First-principles data

With r2SCAN+rVV10, we obtain for the band of the O-H stretch of hydrogen-bonded OH bonded to Si (one mode per cell) at the reacting site after the step B-O-H* + Hf(NMe2)4 → B-O-Hf(NMe2)3* + HNMe2 (earlier: BCl3 binds at O-H and loses Cl as HCl, then H2O replaces the grafted group's Cl with OH, releasing HCl (twice)) on OH-terminated α-cristobalite SiO2(101) with 4.9 single Si-OH groups per nm² (1.6 nm² cell) (remark: such values missed their lab check in r2SCAN+rVV10; the product may have lower forms) a harmonic normal-mode frequency of 3378 cm-1 and a harmonic vibrational frequency upon H-to-D isotopic substitution of 2465 cm-1.